Calculated properties

| formula | space group | system | method | remark | result |
|---|---|---|---|---|---|
| initially bare Cu(100), after adsorbing 3.9 I per nm² | - | 1.01 nm² cell | r2SCAN+rVV10 | from a provisional projection | baseline mean ICOHP per surviving Cu–Cu back bond, prior to modification, surface Cu that goes on to bond 1 added I -0.91 eV; back-bond strength as mean ICOHP after modification, intact Cu–Cu bonds of surface Cu bonded to 1 added I -0.88 eV |
| wurtzite AlN with germanium substituted on 18.8% of cation sites and a compensating cation-vacancy concentration of 6.25% of cation sites | - | zero stress, one Al36Ge9N48 special quasirandom structure (SQS) | DFT-HSE06 | this method missed its lab check | calculated band gap (counting any defect levels) 3.84 eV |
| hydroxylated α-cristobalite SiO2(101) with 4.9 single silanols per nm² | - | reaction O-SiMe3* + AlMe3 → O-AlMe2* + SiMe4 (inhibitor's displacement; following O-H* + SiMe3(NMe2) → O-SiMe3* + HNMe2; the grafted Si is bonded to one O of the surface), surface supercell of 1.63 nm² | RPBE//r2SCAN+rVV10 | not checked against measurements | Ea (relative to the adsorbed state) 2.58 eV; energy of the transition state above the separated reactants 2.48 eV; backward barrier from the adsorbed products 2.93 eV |
| hcp Cd | P63/mmc | r2SCAN structure | DFT-HSE06 | - | ρ₀λ product along a (constant mean free path approximation) 12.4 ×10⁻¹⁶ Ω m²; ρ₀λ product along c (constant mean free path approximation) 12.1 ×10⁻¹⁶ Ω m²; resistivity × mean free path (constant MFP, based on direction-averaged conductivity) 12.3 ×10⁻¹⁶ Ω m² |
| gas-phase dissociation Ru(PhEt)(cod) → Ru(PhEt) + cod | - | PhEt: ethylbenzene, cod: 1,5-cyclooctadiene | B2GP-PLYP-D3(BJ)//ωB97X-D3(BJ) | not checked against measurements | BDE at 0 K 4.25 eV |
| Cl at an Al site of the [-111] Σ7 (321) symmetric tilt grain boundary in NiAl with the CsCl structure | - | one impurity atom per 0.92 nm² | DFT-PBEsol | not checked against measurements; the solute relaxes over 1 Å off that site | minimum segregation energy over all sites, relative to a substitutional site in bulk NiAl (negative if bound) -1.36 eV |
| gas-phase electron-impact dissociative ionization Co(NO) + e⁻ → Co⁺ + NO + 2e⁻ | - | - | r2SCAN-D4//ωB97X-D3(BJ) | not checked against measurements; a ground state's spin is unsure; lacks the spin-orbit correction | thermochemical threshold Eth(0 K) 9.83 eV |
| InGaZnO4 in the amorphous phase | - | O atom (neighbours Zn at 1.94 Å (which has 5 O), Ga at 1.95 Å (5 O), Ga at 2.02 Å (5 O), Zn at 2.08 Å (5 O)), defect-free, melt-quenched sample 6, broadened by 1 eV, energy scale aligned to the experimental peak of ZnO | r2SCAN with a full core hole | not checked against measurements; a learned potential made the glass | O K-edge XANES peak height (absolute cross section, peak 1 of 3) 1.27 Mb; O K-edge XAS intensity at the top of peak 2 of 3 (as a cross section) 0.86 Mb; peak absorption cross section σ_peak at the oxygen K edge (3rd peak out of 3) 0.88 Mb |
| diamond cubic silicon | - | pair made of B on a lattice site and interstitial Si, charge 0, spin 1/2, about Cs symmetry, nucleus: B with 4 Si at 1.98 to 2.14 Å, part of the defect and with the most spin | DD-PBE0 on HSE06 geometries | this charge is never the stable one | a_iso(¹¹B) 29.6 MHz; A_dip(¹¹B) (A∥ = A_iso + 2A_dip) 19.2 MHz; e²qQ/h for ¹¹B -1.23 MHz; net unpaired spin inside the atomic Voronoi polyhedron 0.321 electrons |
| tetragonal ZrO2:Lu,Nb (P42/nmc, 12.5% Lu and 12.5% Nb relative to all cations) | - | zero stress, one Zr24Lu4Nb4O64 special quasirandom structure (SQS) | DFT (LDA) | not checked against measurements | short lattice constant of the pseudocubic cell 5.040 angstrom; length of the middle pseudocubic axis 5.061 angstrom; longest edge of the pseudocubic cell 5.103 angstrom |
| *CHNH → *HCN + *H on the Hf/N-terminated HfN(100) facet | - | - | rev-vdW-DF2 | not checked against measurements; the program warned about an electronic state | surface reaction energy ΔE, each adsorbate in its own cell 0.09 eV |
| sapphire (alumina) | - | substitutional As on the O site, 1×10²⁰ cm⁻³ defects in the +5 charge state, As displaced on relaxation into an interstitial–vacancy-like pair, without phonon–carrier scattering | r2SCAN + T-matrix and Boltzmann transport | this method missed its lab check on dopants that give free carriers | mean phonon-defect scattering rate τ⁻¹ at 2 THz from the mass perturbation VM alone 0.39 ns⁻¹; mean phonon-defect scattering rate τ⁻¹ at 3 THz from the mass perturbation VM alone 2.7 ns⁻¹; mean phonon-defect scattering rate τ⁻¹ at 4 THz from the mass perturbation VM alone 14 ns⁻¹; mean phonon-defect scattering rate τ⁻¹ at 6 THz from the mass perturbation VM alone 130 ns⁻¹; mean phonon-defect scattering rate τ⁻¹ at 8 THz from the mass perturbation VM alone 70 ns⁻¹; mean phonon-defect scattering rate τ⁻¹ at 12 THz from the mass perturbation VM alone 30 ns⁻¹ |
| Si–N scission reaction between F⁻ and a water-solvated silicon nitride cluster (Si(NH2)2F-NH2) | - | explicit solvation by 3 further H2O, 1 mol dm⁻³ etchant, by an associative mechanism | ωB97M-V/C-PCM//B3LYP-D4 | this method missed its lab check | Gibbs energy change ΔG for forming the prereaction complex from the separated reactants at 25 °C 44.4 kJ/mol; G(TS1) − G(separated reactants) for Si–O formation at 25 °C 66.2 kJ/mol; relative free energy ΔG of the adduct IM1 at 25 °C (separated reactants taken as zero) 54.5 kJ/mol; Gibbs free energy of TS2 (2 H transfers) relative to the separated reactants at 25 °C 67.4 kJ/mol; Gibbs free energy change from the separated reactants to the second intermediate, an adduct, at 25 °C -4.4 kJ/mol; Int3 adduct free energy vs. free reactants (25 °C) 1.1 kJ/mol |
| antipolar Pbca-Hf0.5Zr0.5O2 with 12.5% of the host cations replaced by tellurium | - | zero stress, one Hf14Zr14Te4O64 special quasirandom structure (SQS) | DFT-PBEsol | not checked against measurements | energy relative to the polar orthorhombic Pca2_1 phase 4.9 meV per formula unit |
| ZnF2(110) with one added ZnF2 unit | - | reaction ZnCl* + F* → ZnFCl(g) at the added Zn atom (originally bonded to 5 F), 1.65 nm² cell | rev-vdW-DF2//r2SCAN+rVV10 | not checked against measurements | E_des(etch product) 1.60 eV |
| (CH3)3CNH2 adsorbed on the (110) facet of Mo3Si with Si as the terminating layer | - | - | optB88-vdW//rev-vdW-DF2 | the same calculation in rev-vdW-DF2 missed its lab check | adsorption energy, with more negative values meaning stronger binding -1.32 eV; formation energy relative to CH4(g), NH3(g) and H2(g) 1.28 eV |
| As2Cu4K | #166 | r²SCAN geometry | r2SCAN + Boltzmann transport with a constant relaxation time | this method missed its lab check on Hall coefficients for a constant mean free path; the mean Hall coefficient's sign depends on the scattering that is assumed; so anisotropic that a polycrystal's value can lie far from the mean; numerically unsure, as it hardly conducts in one direction | ordinary Hall coefficient for B ∥ a and ωcτ ≪ 1 at 295 K (RH < 0 for electrons) -2.56 ×10⁻¹⁰ m³/C; initial slope dρ_H/dB of the ordinary Hall resistivity at 295 K for B ∥ c (negative if electron-like) 3.95 ×10⁻¹⁰ m³/C; direction-averaged ordinary low-field Hall coefficient RH at 295 K (negative for electrons) -0.391 ×10⁻¹⁰ m³/C |
| oxygen vacancy in amorphous gallium–zinc oxide (Ga:Zn atomic ratio 1:1) | - | 162-atom cell, configuration 4 | DD-PBE0 + transition-state theory with r2SCAN prefactors | a learned potential made the glass; not checked against measurements; corrected for the glass's own relaxation | log10 of the defect diffusion coefficient in cm²/s at 100 °C, with the Fermi level at the CBM and trapping at charge 0 -44.1; log10 of the defect diffusion coefficient in cm²/s at 200 °C, with the Fermi level at the CBM and trapping at charge 0 -34.8; log10 of the defect diffusion coefficient in cm²/s at 300 °C, with the Fermi level at the CBM and trapping at charge 0 -28.7; log10 of the defect diffusion coefficient in cm²/s at 400 °C, with the Fermi level at the CBM and trapping at charge 0 -24.5 |
| gas-phase abstraction pathway from TiCl4 + H to TiCl3 + HCl | - | - | transition-state theory with Eckart tunneling on ωB97M-V//ωB97X-D3(BJ) | not checked against measurements | log10 of the fraction of collisions leading to reaction at 100 °C (high-pressure limit) -5.3; log10 of the fraction of collisions leading to reaction at 200 °C (high-pressure limit) -4.5; log10 of the fraction of collisions leading to reaction at 300 °C (high-pressure limit) -3.9; log10 of the fraction of collisions leading to reaction at 400 °C (high-pressure limit) -3.5 |
| aluminum interstitial in amorphous Al2SiO5 | - | in charge state 0, mean value across supercells | DFT-r2SCAN | not checked against measurements; a learned potential made the glass; a lower path may be missing | diffusion barrier for 10 Å of travel starting at the global-minimum site 3.06 eV |
| methyl-terminated OSG (SiCOH) with Me/Si = 1.0 (Si22C22O33H66 cell) | - | one HF molecule | PBE0-D3(BJ) on r2SCAN+rVV10 geometries | not checked against measurements; the glass is a bond-switching model; in some cells a lower path may be missing, or one of the path's saddles is unconfirmed, so the barrier may be too low, or the top is approximate, as no saddle converged | median of ETS − E_gas for permeation over 5 cells (TS: highest point of the easiest path through the glass, gas: free-gas reference state) -0.09 eV; median diffusion activation energy ED (5 cells, maximum along the most favourable pathway through the glass, measured from the most stable site) 0.41 eV |
| clean (110) facet of W | - | reaction W(CO)6 → W(CO)5* + CO*, supercell area of 1.13 nm² | rev-vdW-DF2//r2SCAN+rVV10 | r2SCAN+rVV10 missed its lab check on barriers; a lower path may exist; other bonds change too | saddle-point energy relative to the isolated reactants -4.61 eV |
| w-aluminum nitride | - | pair made of substitutional C on the N site and a N vacancy, charge state +2 | DFT-r2SCAN | such values missed their lab check | initial-state shift in N 1s core-electron binding energy (ΔCEBE) from its perfect-crystal value, for a single atom 2.7 Å from the defect center 1.10 eV; mean initial-state N 1s binding energy shift of 2 atoms at 3.5 Å from the defect centre, relative to the pristine crystal 1.27 eV; initial-state shift in N 1s core-electron binding energy (ΔCEBE) from its perfect-crystal value, for a single atom 3.9 Å from the defect center 0.49 eV; mean initial-state N 1s binding energy shift of 2 atoms at 4.1 Å from the defect centre, relative to the pristine crystal 1.26 eV; initial-state shift in N 1s core-electron binding energy (ΔCEBE) from its perfect-crystal value, for a single atom 4.4 Å from the defect center 1.07 eV; initial-state shift in N 1s core-electron binding energy (ΔCEBE) from its perfect-crystal value, for a single atom 6.1 Å from the defect center 1.53 eV |
| hydroxylated (-111) surface of monoclinic HfO2 with 2.3 terminal and 2.3 bridging OH groups per nm² | - | C atom (bonded to 3 H and Si; one of 3 alike) of intact adsorbed SiMe3(NMe2), surface concentration Γ = 0.76 nm⁻² | PBEsol ΔSCF on r2SCAN+rVV10 geometries | its lab check passed, but had no case like this | C 1s binding energy (referenced to the vacuum level of the adsorbate-free surface, calibrated to one measured line) 289.56 eV |
| S substituting for Al at the metastable Σ5 (310)[001] symmetric tilt grain boundary in θ-CuAl2 | - | one impurity atom per 0.91 nm² | RPBE | not checked against measurements; the solute relaxes over 1 Å off that site | minimum segregation energy over all sites, relative to a substitutional site in bulk CuAl2 (negative if bound) -1.45 eV |
| ionization of [SiF3(OH)(H2O)] in water to its conjugate base [SiF3(OH)2]⁻ and H⁺ | - | - | LC-ωPBE-D3(BJ)/SMD//B3LYP-D4 with no outer waters and a literature proton hydration energy | the same calculation in ωB97M-V/SMD missed its lab check; the method's mean absolute error on like measurements is 4.1 log units | acid dissociation exponent at 25 °C -2.2 |
| a-InGaO (In:Ga = 1:1) | - | O atom (bonded to 3 Ga; 2.55 Å from the defect) at interstitial H (charge -1; as H on metal; nearest metals Ga at 1.6 Å, Ga at 2.0 Å, Ga at 2.8 Å, In at 3.2 Å and In at 3.2 Å) | LAK on r2SCAN geometries | such values missed their lab check; a learned potential made the glass; usually not the lowest form at this charge | ¹⁷O quadrupolar coupling constant C_Q 3.91 MHz |
| anatase TiO2 with 1 Hf for Ti in 8 formula units | - | (001) film at -2% biaxial strain, space group P-4, the ideal anatase cell's axes a ≤ b, single domain at 0 K and fixed strain | DFT (LDA) | the same calculation in r2SCAN+rVV10 missed its lab check | large-signal εr (E ⊥ film plane, ±1 MV/cm) 24.1; out-of-plane ΔP at 1 MV/cm 2.05 μC/cm²; out-of-plane Wst at 1 MV/cm 1.02 J/cm³ |
| clean (0001) facet of Ru | - | HfCl4 adsorbed on a full inhibitor layer of acetic acid (bound by AcOH → C2H3O2* + ½ H2; 7.6 per nm²), supercell area of 1.57 nm² | r2SCAN+rVV10 | not checked against measurements | E_ads of the molecule (negative = bound) -0.37 eV |
| adatom of O on free-standing monolayer ZrNCl (β) | - | - | r2SCAN+rVV10 | the same atoms are lower as another defect; one charge is never the lowest in HSE06 (negative U); such values missed their lab check | trap level Et − Ev (0/-1) 2.14 eV; trap depth Ec − Et (0/-1) 0.05 eV; charge-state transition energy E(0/-1) on the absolute vacuum scale -4.81 eV |
| a-GaZnO (Ga:Zn = 2:1) | - | Ga atom (neighbours O at 1.80, 1.90 and 1.95 Å; nearest metal Ga at 2.87 Å; 4.85 Å from the defect) with the most spin in its sphere at an O vacancy holding one H (charge 0; as H on metal; the missing O was bonded to 2 Ga and 1 Zn; nearest metals Zn at 1.6 Å, Ga at 1.9 Å, Ga at 2.2 Å, Zn at 3.3 Å and Zn at 3.6 Å) | DFT-r2SCAN | a learned potential made the glass; this form is never the stable one in HSE06 | s-channel spin population in the atom's projector augmented-wave sphere 0.072 electrons; p spin population ρp inside the atom's PAW sphere 0.091 electrons; d contribution to the atomic spin moment inside the PAW sphere 0.016 electrons |
| bixbyite indium oxide | #206 | substitutional Li on the In site, charge -1, spin 1/2, on the In site with 6 O at a mean 2.19 Å, about C1 symmetry, nucleus: In with 6 O at 2.13 to 2.26 Å, 2.26 Å from the atom with the most spin | DD-PBE0 on HSE06 geometries | this charge is never the stable one | NQCC of ¹¹⁵In 178 MHz; net unpaired spin inside the atomic Voronoi polyhedron -0.006 electrons |